First-principles data

orthorhombic RhCuSiS4 [#74], Pt incorporated on the Rh sublattice, sublattice concentration 1/4 by r²SCAN+rVV10 => energy of substitution 1.45 eV
monoclinic Ni2Hf3Si4 [#12], As incorporated on the Si sublattice (3-fold site), sublattice concentration 1/12 by r2SCAN => energy of substitution 0.80 eV
L12 GaFe3 [#221], Pb incorporated on the Ga sublattice, sublattice concentration 1/8 by optB88-vdW (remark: doubtful: it includes the strain energy of another functional's geometry) => energy of substitution 2.26 eV
C15 Co2Ti, Ge incorporated on the Co sublattice, sublattice concentration 1/16 by MACE-MPA-0 (machine-learned potential) => energy of substitution -0.81 eV